[r2SCAN shifted to the HSE06 gap] Sr3VN3 (space group Cmcm): computed onset above band gap = 0.41 eV, onset of direct absorption at 10 per μm = 2.33 eV, direct absorption at 589 nm = 0.00 per μm, efficiency of an ideal solar cell 0.5 μm thick by direct absorption = 13.8 %
[r2SCAN meta-GGA] bixbyite-type Pm2O3: mean Bader charge (Pm) = 2.16 e, mean Bader charge (O) = -1.44 e
[r2SCAN meta-GGA] AlInSrF6 (space group P312): electron density of states mass = 2.1 m_e, effective density of conduction states at 300 K = 7.6e+19 per cm³, distance to the next conduction band = 0.95 eV, hole mass = 2.4 m_e, hole density of states mass = 3.6 m_e, effective density of valence states at 300 K = 1.7e+20 per cm³
[r2SCAN meta-GGA] Al3Au4Zr (space group R-3m): mean Bader charge (Zr) = 1.72 e, mean Bader charge (Au) = -1.77 e, mean Bader charge (Al) = 1.79 e
[r2SCAN meta-GGA] Na2RbSi17 (space group Fd-3m): interband ε2 (0.5 eV) = 51, interband ε2 (0.75 eV) = 19, interband ε2 (1 eV) = 7.6, interband ε2 (1.25 eV) = 3.2, interband ε2 (1.5 eV) = 2.3, interband ε2 (2 eV) = 1.2
[r2SCAN+rVV10] TlH3Cl6 (space group R3m): electron mass (along c) = 0.75 m_e
[r2SCAN meta-GGA] BiAsO4 (space group Pmn21): energy above hull = 37 meV/atom, cohesive energy = 4.14 eV/atom, density = 6.60 g/cm³, formation energy with spin-orbit coupling = -1.302 eV/atom [expt.: BiAsO4 (monoclinic, P21/c): density = 7.14 g/cm³ (298 K); BiAsO4 (phase not stated): formation enthalpy = -795.21 kJ/mol (298.15 K)]
[r2SCAN meta-GGA] Li4B2O5 (space group C2/c): nearest neighbours (B–O) = 1.36 Å, nearest neighbours (Li–O) = 1.91 Å